First-principles data

Cs3FeI5F (space group #7) by r2SCAN+U -> D_calc 4.17 g/cm^3
HfTiMn3SiH3 (space group #160) by PBEsol -> enthalpy of formation -0.45 eV per atom
CoGa2Se3 (space group #194) by r2SCAN+rVV10 -> magnetic moment 0.00 Bohr magnetons per atom
(102) Li2VN2 surface (space group #137) by r²SCAN -> surface energy per unit area 0.71 J/m²
Fe3GaRh2O9 (space group #193) by r2SCAN+U -> incompressibility 209 GPa
wurtzite MgTe (space group P63mc), gap: G0W0, wavelength: 589, thickness: 500 by r2SCAN+rVV10 -> calculated Kane energy parameter of the lowest vertical band-to-band transition 13.57 eV
Pb5O4 (space group #12) by r2SCAN+rVV10 -> enthalpy of formation -0.97 eV per atom
LiMn2O3 (space group #12) by r2SCAN+U -> shear modulus 70 GPa, Young's modulus 180 GPa
YMn2Cm2O4NCl2 (space group #115) by r²SCAN -> shear modulus 33 GPa, Young's modulus 85 GPa
Ca2Fe2TaN5 (space group #14) by r²SCAN -> D_calc 5.25 g/cm^3, energy above the convex hull of competing phases 55 meV/atom, cohesive energy 5.43 eV per atom
BaFeTe3 (space group #14) by r²SCAN -> D_calc 5.79 g/cm^3, energy above the convex hull of competing phases 102 meV/atom, cohesive energy 3.51 eV per atom
Ba4Ti3TaO12 (space group #123) by r²SCAN -> shear modulus 114 GPa, Young's modulus 283 GPa
PtAu2MoO6 (space group Cmc21) by r²SCAN -> magnetic moment 0.00 Bohr magnetons per atom
TcNiSi2 (space group C2) by r²SCAN -> volume 12.1 Å³/atom
LuBiSnO6 (space group P-1) by r2SCAN+rVV10 -> volume 12.4 Å³/atom
Hf2SnO6 (space group #14) by r2SCAN+rVV10 -> D_calc 9.05 g/cm^3, energy above the convex hull of competing phases 34 meV/atom, cohesive energy 6.96 eV per atom
Ti2Fe2Co2SnGe (space group #115) by r²SCAN -> maximum local magnetic moment 1.63 μB, Js 0.00 T, magnitude of the spin polarization at the Fermi level 0.00 %, energy by which FM order is favored over the best competing order -87 meV per magnetic atom
Cr5O12 (space group #148) by r2SCAN+U -> calculated smallest direct gap 1.94 eV
MgSi2Se5 (space group P-1) by r2SCAN+rVV10 -> magnetic moment 0.00 Bohr magnetons per atom
VSb2O6 (space group P-31m) by r2SCAN+U -> D_calc 6.06 g/cm^3, energy above the convex hull of competing phases 152 meV/atom
SrBi5O9 (space group #1) by r2SCAN+rVV10 -> enthalpy of formation -1.49 eV per atom
Sc3Ge2 (space group I-42d) by r²SCAN (remark: the magnetic order is undecided) -> magnetic moment 0.09 Bohr magnetons per atom
NiPo (space group #129) by r2SCAN with spin-orbit coupling in second variation -> r2SCAN orbital moment on the atom with the largest magnetic moment 0.041 μB
RuOs2O6 (space group P42/mnm), double counting: following, bands: pbesol, kelvin: 600 by PBEsol+DMFT at 600 K with no U on the anions, paramagnetic -> calculated paramagnetic-phase band gap from dynamical mean-field theory 0.0 eV, mass renormalisation factor within DMFT 1.00, coefficient of the T-linear electronic heat capacity per formula unit in DMFT 9.9 mJ/(mol K²), largest screened local moment along one axis from paramagnetic DMFT 0.10 μB, maximum instantaneous local moment along a single axis (DMFT) 1.34 μB